Calculated properties

Task: estimate the r2SCAN+rVV10//rev-vdW-DF2 result for the HCOOH* → HCO* + OH* step on acac-precovered Ru(0001) (2.5 acac nm⁻²) (1.59 nm² cell, acac: acetylacetonate) (remark: the same calculation in rev-vdW-DF2 missed its lab check on clean surfaces' barriers; any barrier to entering the layer is left out).
Answer: energy of the transition state relative to the gas-phase reactant -0.70 eV

Q: What does r2SCAN+rVV10 give for a 6-layer stack of MoS2 in AbA BcB AbA CaC AbA BcB stacking (sites lettered from the bottom, anions in capitals)?
A: The spacing between the facing atomic planes of layers 1 and 2 (from the bottom) is 3.103 Å, the spacing between the facing atomic planes of layers 2 and 3 (from the bottom) is 3.095 Å, the spacing between the facing atomic planes of layers 3 and 4 (from the bottom) is 3.094 Å, the spacing between the facing atomic planes of layers 4 and 5 (from the bottom) is 3.096 Å and the spacing between the facing atomic planes of layers 5 and 6 (from the bottom) is 3.104 Å.

Q: What does G0W0@ωB97X-D3(BJ)//ωB97X-D3(BJ) give for gaseous WSCl4 (name: tetrachlorosulfidotungsten) (remark: not checked against measurements)?
A: The binding energy of occupied level 1 (counted from the highest, with levels of like energy grouped) is 10.9 eV, the binding energy of occupied level 2 (counted from the highest, with levels of like energy grouped) is 11.0 eV, the binding energy of occupied level 3 (counted from the highest, with levels of like energy grouped) is 11.7 eV, the binding energy of occupied level 4 (counted from the highest, with levels of like energy grouped) is 12.7 eV, the binding energy of occupied level 5 (counted from the highest, with levels of like energy grouped) is 13.0 eV and the binding energy of occupied level 6 (counted from the highest, with levels of like energy grouped) is 13.5 eV.

Task: estimate the rev-vdW-DF2 result for an ordered monolayer of the thiol C12H10S (R-SH → RS* + ½ H2, R = biphenyl-4-yl) on pristine (111) facet of Ir (coverage 3.93 molecules nm⁻², 2 per surface cell) (remark: this kind of calculation missed its lab check; such tilts were far too large).
Answer: mean tilt of the tails from the surface normal 30 degrees

Q: What does DFT-r2SCAN give for an O atom (bonded to 4 In; 3.35 Å from the defect) at interstitial H (charge -1; as H on metal; nearest metals Zn at 1.6 Å, Zn at 1.7 Å, In at 3.3 Å, Zn at 3.5 Å and In at 3.6 Å) in amorphous oxide of In and Zn in the atomic ratio 1:1 (remark: not checked against measurements; a learned potential made the glass; usually not the lowest form at this charge; without the cell's charged background, about 0.2 eV higher per unit of positive charge; with the core hole its sign may differ)?
A: The initial-state O 1s binding-energy shift (relative to its element's mean in the defect-free film) is -0.46 eV and the initial-state O 1s binding-energy shift (relative to the same atom without the defect) is -0.02 eV.

Task: estimate the G0W0@ωB97X-D3(BJ)//ωB97X-D3(BJ) result for gaseous PdH(hfac) (name: (hexafluoroacetylacetonato)hydridopalladium) (remark: not checked against measurements).
Answer: binding energy of occupied level 19 (counted from the highest, with levels of like energy grouped) 18.7 eV, binding energy of occupied level 20 (counted from the highest, with levels of like energy grouped) 20.5 eV, binding energy of occupied level 21 (counted from the highest, with levels of like energy grouped) 21.1 eV, binding energy of occupied level 22 (counted from the highest, with levels of like energy grouped) 22.2 eV, binding energy of occupied level 23 (counted from the highest, with levels of like energy grouped) 23.9 eV and binding energy of occupied level 24 (counted from the highest, with levels of like energy grouped) 24.7 eV

Task: estimate the DFT-r2SCAN result for a Zn atom (bonded to 4 O; 2.75 Å from the defect) at interstitial H (charge -1; as H on metal; nearest metals In at 1.8 Å, Zn at 2.7 Å, In at 2.9 Å, In at 3.3 Å and Ga at 3.3 Å) in non-crystalline In–Ga–Zn oxide with [In]:[Ga]:[Zn] = 10:1:1 (remark: such values missed their lab check; a learned potential made the glass; the structure isn't a minimum in HSE06; usually not the lowest form at this charge).
Answer: quadrupole coupling C_Q of ⁶⁷Zn 30.1 MHz and field-gradient asymmetry η 0.68

Q: What does harmonic transition-state theory on rev-vdW-DF2 give for *CH<sub>3</sub>NC → *CH<sub>2</sub>NC + *H on the Al/Ru-terminated RuAl(110) facet (remark: this method missed its lab check on barriers)?
A: The log10 of the forward rate constant in s⁻¹ (200 °C) is 3.8, the log10 of the forward rate constant in s⁻¹ (300 °C) is 5.2, the log10 of the forward rate constant in s⁻¹ (400 °C) is 6.2 and the log10 of the backward rate constant in s⁻¹ (300 °C, per site at unit coverages) is 6.6.

Task: estimate the DD-PBE0 on HSE06 geometries result for the scandium–vacancy complex (ScSi–VC) in 4H-SiC (P6<sub>3</sub>mc) (4H polytype, charge 0, spin 1/2, on the hexagonal site of C and the quasi-cubic site of Si, about Cs symmetry, nucleus: Si with 3 C at 1.85 to 1.90 Å, 3.23 Å from the atom with the most spin, mean of 2 alike).
Answer: net spin on the atom (in its Voronoi cell) 0.078 electrons

Q: What does RPBE//rev-vdW-DF2 give for the reaction 19/2 HfSi(s) + HfCpCl3(g) → 19/4 HfSi2(s) + 5 HfC(s) + 3/4 HfCl4(g) + 5/2 H2(g) (remark: this method missed its lab check, putting depositions too far uphill)?
A: The electronic reaction energy is -0.60 eV, the reaction free energy with each gas at 1 bar (200 °C) is -2.50 eV, the reaction free energy with each gas at 1 bar (300 °C) is -2.74 eV and the reaction free energy with each gas at 1 bar (400 °C) is -3.00 eV.

Q: What does DFT-PBEsol give for Ta at the Σ5 symmetric tilt GB in bcc W with boundary plane (310) and tilt axis [001] (solute concentration per unit boundary area: 1.26 nm⁻²) (remark: the same calculation in r2SCAN missed its lab check)?
A: The segregation energy from its most stable site in bulk W (negative if bound) (most stable site) is -0.12 eV.

Task: estimate the HSE06 on r2SCAN geometries result for an O atom (bonded to 3 In and 1 Zn at 2.05 to 2.36 Å) in amorphous oxide of In and Zn in the atomic ratio 2:1 (pristine structure from quench run 5) (remark: such values missed their lab check; a learned potential made the glass).
Answer: quadrupole coupling C_Q of ¹⁷O -2.32 MHz

Task: estimate the ωB97M-V//ωB97X-D3(BJ) result for the gas-phase dissociation Se(OiPr)2⁻ → Se(OiPr)⁻ + OiPr (remark: not checked against measurements).
Answer: dissociation energy at 0 K 1.44 eV

Q: What does DFT-r2SCAN give for an O atom (bonded to 1 Ga and 3 Zn; 3.70 Å from the defect) at an O vacancy (charge 0; the missing O was bonded to 2 Ga and 1 Zn; nearest metals Ga at 1.7 Å, Zn at 1.7 Å, Ga at 2.4 Å, Ga at 3.2 Å and Ga at 3.5 Å) in amorphous oxide of Ga and Zn in the atomic ratio 2:1 (remark: not checked against measurements; a learned potential made the glass; with the core hole its sign may differ)?
A: The initial-state O 1s binding-energy shift (relative to its element's mean in the defect-free film) is 0.25 eV and the initial-state O 1s binding-energy shift (relative to the same atom without the defect) is -0.12 eV.

Task: estimate the RPBE//r2SCAN+rVV10 result for the removal of one surface atom as LaF3(g) on rearranged fluorinated h-La<sub>2</sub>O<sub>3</sub>(0001) (with F) plus 1.7 nm⁻² of adsorbed HF (surface unit cell of 1.20 nm²) (remark: not checked against measurements; a rebuilt layer, which a real surface needn't reach; an upper bound).
Answer: removal energy (at the easiest site found, with any ligands taken from the surface) 3.00 eV

Task: estimate the DLPNO-CCSD(T)/CBS//B3LYP-D4 plus ωB97M-V/SMD solvation result for the aqueous cleavage of the Si-Si bond of Si(SiH3)(OH)2-SiH3 (a cluster model of silicon) by F⁻ (4 further explicit waters, etchant at 1 mol/L, associative path) (remark: this method missed its lab check).
Answer: Gibbs energy barrier at 25 °C (largest rise from the reactants or any minimum reached first) 45.5 kJ/mol and log10 of the Eyring rate per bond in s⁻¹ (25 °C, 1 mol/L of etchant) 4.8